compound & space group & case & functional & remark & result \\
\hline
orthorhombic RbCu$_2$TaTe$_4$ & Ama2 & valence-band holes & r2SCAN + spin-orbit coupling & The undoped crystal's own electrons and holes change the coefficient by 10 μV/K or more up to 10¹⁸ per cm³ at 900 K, and the second set's often at heavier doping and lower temperature too. Those values hang on the gap, and on giving electrons and holes the same relaxation time. r2SCAN usually makes a gap too narrow. HSE06 gives these bands a gap of 1.70 eV & thermopower at 900 K for a doping level of 1e+18 cm⁻³ 675 μV/K; thermopower at 900 K for a doping level of 1e+19 cm⁻³ 489 μV/K; thermopower at 900 K for a doping level of 1e+20 cm⁻³ 294 μV/K; thermopower at 900 K for a doping level of 1e+21 cm⁻³ 116 μV/K \\
tetragonal SrGeO$_4$H$_2$ & I-42d & n-type carriers & HSE06 + spin-orbit coupling & - & thermopower at 900 K for a doping level of 1e+18 cm⁻³ -526 μV/K; thermopower at 900 K for a doping level of 1e+19 cm⁻³ -330 μV/K; thermopower at 900 K for a doping level of 1e+20 cm⁻³ -150 μV/K \\
InAlSb2 & R3m & holes & r2SCAN + spin-orbit coupling & The undoped crystal's own electrons and holes change the coefficient by 10 μV/K or more up to 10¹⁸ per cm³ at 900 K, and the second set's often at heavier doping and lower temperature too. Those values hang on the gap, and on giving electrons and holes the same relaxation time. r2SCAN usually makes a gap too narrow. HSE06 gives these bands a gap of 0.91 eV & thermopower at 900 K for a doping level of 1e+18 cm⁻³ 347 μV/K; thermopower at 900 K for a doping level of 1e+19 cm⁻³ 359 μV/K; thermopower at 900 K for a doping level of 1e+20 cm⁻³ 193 μV/K; thermopower at 900 K for a doping level of 1e+21 cm⁻³ 74 μV/K \\
Ag2P2O5F2 & C2/c & holes & HSE06 + spin-orbit coupling & - & thermopower at 900 K for a doping level of 1e+18 cm⁻³ 824 μV/K; thermopower at 900 K for a doping level of 1e+19 cm⁻³ 625 μV/K; thermopower at 900 K for a doping level of 1e+20 cm⁻³ 427 μV/K; thermopower at 900 K for a doping level of 1e+21 cm⁻³ 230 μV/K \\
triclinic RuSi$_4$P$_4$ & P1 & valence-band holes & HSE06 + spin-orbit coupling & - & thermopower at 900 K for a doping level of 1e+18 cm⁻³ 757 μV/K; thermopower at 900 K for a doping level of 1e+19 cm⁻³ 559 μV/K; thermopower at 900 K for a doping level of 1e+20 cm⁻³ 362 μV/K; thermopower at 900 K for a doping level of 1e+21 cm⁻³ 174 μV/K \\
LaBi5O9 & Cm & electrons & HSE06 + spin-orbit coupling & - & thermopower at 900 K for a doping level of 1e+18 cm⁻³ -674 μV/K; thermopower at 900 K for a doping level of 1e+19 cm⁻³ -475 μV/K; thermopower at 900 K for a doping level of 1e+20 cm⁻³ -278 μV/K; thermopower at 900 K for a doping level of 1e+21 cm⁻³ -100 μV/K \\
orthorhombic Sr$_3$Rh$_8$B$_6$ & Fmmm & n-type carriers & HSE06 + spin-orbit coupling & - & thermopower at 900 K for a doping level of 1e+18 cm⁻³ 5 μV/K; thermopower at 900 K for a doping level of 1e+19 cm⁻³ 5 μV/K; thermopower at 900 K for a doping level of 1e+20 cm⁻³ 5 μV/K; thermopower at 900 K for a doping level of 1e+21 cm⁻³ 9 μV/K \\
GaAl2As3 & Cc & holes & r2SCAN + spin-orbit coupling & - & thermopower at 900 K for a doping level of 1e+18 cm⁻³ 666 μV/K; thermopower at 900 K for a doping level of 1e+19 cm⁻³ 468 μV/K; thermopower at 900 K for a doping level of 1e+20 cm⁻³ 278 μV/K; thermopower at 900 K for a doping level of 1e+21 cm⁻³ 123 μV/K \\
monoclinic YSbS$_3$ & P2$_1$/m & n-type carriers & HSE06 + spin-orbit coupling & - & thermopower at 900 K for a doping level of 1e+18 cm⁻³ -673 μV/K; thermopower at 900 K for a doping level of 1e+19 cm⁻³ -476 μV/K; thermopower at 900 K for a doping level of 1e+20 cm⁻³ -278 μV/K; thermopower at 900 K for a doping level of 1e+21 cm⁻³ -76 μV/K \\
antiperovskite Nd$_3$InC & - & valence-band holes & r2SCAN + spin-orbit coupling & The undoped crystal's own electrons and holes change the coefficient by 10 μV/K or more up to 10²¹ per cm³ at 300 K, up to 10²¹ at 600 K and up to 10²¹ at 900 K, and the second set's often at heavier doping and lower temperature too. Those values hang on the overlap, and on giving electrons and holes the same relaxation time. r2SCAN can close a real gap. In the DFT code and without spin-orbit coupling, HSE06 gives these bands no gap & thermopower at 900 K for a doping level of 1e+18 cm⁻³ 28 μV/K; thermopower at 900 K for a doping level of 1e+19 cm⁻³ 28 μV/K; thermopower at 900 K for a doping level of 1e+20 cm⁻³ 33 μV/K; thermopower at 900 K for a doping level of 1e+21 cm⁻³ 67 μV/K \\
tetragonal AgCu$_2$SbS$_4$ & I-42m & n-type carriers & HSE06 + spin-orbit coupling & - & thermopower at 900 K for a doping level of 1e+18 cm⁻³ -377 μV/K; thermopower at 900 K for a doping level of 1e+19 cm⁻³ -274 μV/K; thermopower at 900 K for a doping level of 1e+20 cm⁻³ -157 μV/K; thermopower at 900 K for a doping level of 1e+21 cm⁻³ -88 μV/K \\
monoclinic LiTlHPO$_3$ & C2 & valence-band holes & r2SCAN + spin-orbit coupling & - & thermopower at 900 K for a doping level of 1e+18 cm⁻³ 823 μV/K; thermopower at 900 K for a doping level of 1e+19 cm⁻³ 624 μV/K; thermopower at 900 K for a doping level of 1e+20 cm⁻³ 426 μV/K; thermopower at 900 K for a doping level of 1e+21 cm⁻³ 226 μV/K \\
spinel Y2MgS4 & Fd-3m & electrons & HSE06 + spin-orbit coupling & - & thermopower at 900 K for a doping level of 1e+18 cm⁻³ -535 μV/K; thermopower at 900 K for a doping level of 1e+19 cm⁻³ -339 μV/K; thermopower at 900 K for a doping level of 1e+20 cm⁻³ -162 μV/K \\
orthorhombic Cu$_2$SiS$_3$ & Cmc2$_1$ & valence-band holes & HSE06 + spin-orbit coupling & - & thermopower at 900 K for a doping level of 1e+18 cm⁻³ 704 μV/K; thermopower at 900 K for a doping level of 1e+19 cm⁻³ 506 μV/K; thermopower at 900 K for a doping level of 1e+20 cm⁻³ 313 μV/K; thermopower at 900 K for a doping level of 1e+21 cm⁻³ 154 μV/K \\
monoclinic zirconium pyroarsenate (ZrAs$_2$O$_7$) & C2/c & valence-band holes & HSE06 + spin-orbit coupling & - & thermopower at 900 K for a doping level of 1e+18 cm⁻³ 817 μV/K; thermopower at 900 K for a doping level of 1e+19 cm⁻³ 619 μV/K; thermopower at 900 K for a doping level of 1e+20 cm⁻³ 421 μV/K; thermopower at 900 K for a doping level of 1e+21 cm⁻³ 226 μV/K \\
orthorhombic TiRhAs & Pnma & n-type carriers & HSE06 + spin-orbit coupling & - & thermopower at 900 K for a doping level of 1e+18 cm⁻³ 6 μV/K; thermopower at 900 K for a doping level of 1e+19 cm⁻³ 5 μV/K; thermopower at 900 K for a doping level of 1e+20 cm⁻³ -6 μV/K; thermopower at 900 K for a doping level of 1e+21 cm⁻³ -48 μV/K \\